{"compound": "amorphous indium gallium zinc oxide with an atomic ratio of In:Ga:Zn = 1:3:2", "system": "Ga atom (neighbours O at 1.83, 1.84 and 1.84 Å; H at 1.57 Å; nearest metal Ga at 3.07 Å; 1.57 Å from the defect) at an O vacancy holding two H (charge +2; as one H on metal and a hydroxyl; the missing O was bonded to 2 Ga and 1 Zn; nearest metals Ga at 1.7 Å, Zn at 1.9 Å, Ga at 2.5 Å, Ga at 3.1 Å and In at 3.5 Å)", "method": "LAK on r²SCAN geometries", "remark": "such values missed their lab check; a learned potential made the glass", "⁷¹Ga quadrupolar coupling constant C_Q [MHz]": -11.9, "asymmetry parameter η of the electric field gradient tensor": 0.56}
{"compound": "amorphous In-Ga-O with In:Ga = 1:5", "system": "Ga atom (neighbours O at 1.81, 1.82, 1.85 and 1.91 Å; nearest metal Ga at 3.17 Å; 2.41 Å from the defect) at interstitial H (charge +1; as a hydroxyl; nearest metals Ga at 2.3 Å, Ga at 2.4 Å, Ga at 2.5 Å, In at 3.1 Å and In at 3.2 Å)", "method": "HSE06 on r²SCAN geometries", "remark": "such values missed their lab check; a learned potential made the glass", "⁷¹Ga quadrupolar coupling constant C_Q [MHz]": 15.6, "asymmetry parameter η of the electric field gradient tensor": 0.24}